Compound & Space group & System & Functional & Calculated band gap [eV] \\
\hline
orthorhombic FeInPb & Ima2 & - & PBEsol+DMFT & 0.00 \\
cubic La$_{3}$MgRu & Pm$\bar{3}$m & -0.5% biaxial strain in the (001) plane & HSE06 & 0.00 \\